First-principles data

Q: What does PBEsol+SOC give for cubic MgZrMn4 [F-43m, #216]?
A: The D(E) averaged from about 0.2 eV below to about 0.2 eV above EF is 1.260 states/eV per atom.